Computed values

HSE06 run on hexagonal Mg3Pd [P63cm], V_Mg^× (site 2 of 4), periodic cell with 24 atoms finished: electronic density of states near the Fermi level (within about 0.4 eV) = 0.377 states/eV per atom
LDA run on trigonal O9ScSr3Ta2 [P-3m1], Sc_Sr^× (site 1 of 2), periodic cell with 30 atoms finished: electronic density of states near the Fermi level (within about 0.4 eV) = 0.332 states/eV per atom
LAK run on monoclinic Al6TiW [C2/m] finished: electronic density of states near the Fermi level (within about 0.4 eV) = 0.221 states/eV per atom
HSE06 run on rhombohedral MgS2Sc [R-3m], V_Mg^×, periodic cell with 28 atoms finished: electronic density of states near the Fermi level (within about 0.4 eV) = 0.311 states/eV per atom
PBEsol run on Zr2Zn3Ga3 [Pmmm], Si substituting for Ga (next to 2 Ga, 6 Zn and 4 Zr), 1 in 12 finished: electronic density of states near the Fermi level (within about 0.4 eV) = 0.262 states/eV per atom
r2SCAN run on triclinic MnSe4Ta2 [P-1], V_Mn^×, periodic cell with 28 atoms finished: electronic density of states near the Fermi level (within about 0.4 eV) = 0.353 states/eV per atom, DOS spin polarization near E_F = 11.96 %, total spin magnetic moment of the cell = 4.502 μB, maximum local spin moment = 4.164 μB
SOGGA11 run on La2Ir4Ge3Si [C222] finished: electronic density of states near the Fermi level (within about 0.4 eV) = 0.531 states/eV per atom
OFR2 run on TaIr [Pmma], Pb substituting for Ir (site 2 of 2), 1 in 12 finished: electronic density of states near the Fermi level (within about 0.4 eV) = 0.731 states/eV per atom
PBEsol run on orthorhombic Al2Co4RuSi3 [Amm2] finished: electronic density of states near the Fermi level (within about 0.4 eV) = 0.458 states/eV per atom, DOS spin polarization near E_F = 2.30 %, maximum local spin moment = 0.668 μB, ΔH_mix relative to RuCo4Al5 (Cmmm) and RuCo4Si5 (Cmmm) = -57.86 meV/atom
WC run on hexagonal Rh5Ru7 [P-6m2] finished: electronic density of states near the Fermi level (within about 0.4 eV) = 1.028 states/eV per atom
SOGGA run on monoclinic Al2Sc3Zn9 [C2/m] finished: electronic density of states near the Fermi level (within about 0.4 eV) = 0.462 states/eV per atom
HSE06 run on orthorhombic AuBaGe2Pd [Cmme] finished: electronic density of states near the Fermi level (within about 0.4 eV) = 0.411 states/eV per atom
r²SCAN+SOC run on orthorhombic HfN8Ti7 [Cmmm], N_i^×, periodic cell with 32 atoms finished: electronic density of states near the Fermi level (within about 0.4 eV) = 0.375 states/eV per atom
SCAN+rVV10 run on tetragonal Al2NP [P-4m2] finished: electronic density of states near the Fermi level (within about 0.4 eV) = 0.121 states/eV per atom
r²SCAN+SOC run on enargite-type Cu3S4Sb, As_Sb, 1-in-4 replacement finished: electronic density of states near the Fermi level (within about 0.4 eV) = 0.186 states/eV per atom
PBEsol run on MgPd4As2 [P1], neutral As-on-Mg antisite (12-fold site), 28-atom cell finished: electronic density of states near the Fermi level (within about 0.4 eV) = 0.417 states/eV per atom
LDA run on rhombohedral Al3In5Pt6Si [R3] finished: electronic density of states near the Fermi level (within about 0.4 eV) = 0.236 states/eV per atom
vdW-DF-cx run on tetragonal AgIn5Y [P4/mmm], Cd_In (12-fold site), 1-in-20 replacement finished: electronic density of states near the Fermi level (within about 0.4 eV) = 0.419 states/eV per atom
SCAN+rVV10 run on monoclinic Ag4NbPt [P2/m] finished: electronic density of states near the Fermi level (within about 0.4 eV) = 0.583 states/eV per atom
HSEsol run on monoclinic Au2Ca3Zn9 [C2/m], V_Zn^× (9-fold site), periodic cell with 28 atoms finished: electronic density of states near the Fermi level (within about 0.4 eV) = 0.350 states/eV per atom
SOGGA run on L12 MnPt3, Fe_Mn, 1-in-8 replacement (remark: doubtful) finished: electronic density of states near the Fermi level (within about 0.4 eV) = 0.787 states/eV per atom
LDA run on hexagonal C2GeInSc4 [P-6m2], V_C^×, periodic cell with 32 atoms finished: electronic density of states near the Fermi level (within about 0.4 eV) = 0.512 states/eV per atom
PBEsol run on monoclinic CuTeY2 [P21/m], Co_Cu, 1-in-8 replacement finished: electronic density of states near the Fermi level (within about 0.4 eV) = 0.712 states/eV per atom
LDA run on orthorhombic FeOsP2 [Pmc21] finished: electronic density of states near the Fermi level (within about 0.4 eV) = 0.473 states/eV per atom
HSE06 run on Y25Sb5Se18Cl2 [C2], close pair finished: electronic density of states near the Fermi level (within about 0.4 eV) = 0.428 states/eV per atom
MS-B86bl run on trigonal AlMn8Ti3 [P3m1], V_Ti^× (next to 1 Al, 12 Mn and 3 Ti), periodic cell with 36 atoms finished: electronic density of states near the Fermi level (within about 0.4 eV) = 1.038 states/eV per atom
BEEF-vdW run on Sc3Zn2Ga [P4/mmm], neutral Sc vacancy (next to 4 Ga and 4 Zn), 24-atom cell finished: electronic density of states near the Fermi level (within about 0.4 eV) = 0.824 states/eV per atom
PBEsol run on trigonal CoHf6P2 [P31m], Ti_Hf (11-fold site), 1-in-36 replacement finished: electronic density of states near the Fermi level (within about 0.4 eV) = 0.713 states/eV per atom
HSE06+D3(BJ) run on trigonal Mo2S8TiW [P3m1], W_Mo^× (site 2 of 2), periodic cell with 36 atoms finished: electronic density of states near the Fermi level (within about 0.4 eV) = 0.095 states/eV per atom
HSE06 run on tetragonal Ge2Hf2Ti [P4/mbm] finished: electronic density of states near the Fermi level (within about 0.4 eV) = 0.556 states/eV per atom
r2SCAN run on tetragonal CoGaPdTi [I-4m2] finished: electronic density of states near the Fermi level (within about 0.4 eV) = 0.517 states/eV per atom
PBEsol run on orthorhombic InNb12Pd3 [Pmmm], V_Pd^× (site 1 of 2), periodic cell with 32 atoms finished: electronic density of states near the Fermi level (within about 0.4 eV) = 1.099 states/eV per atom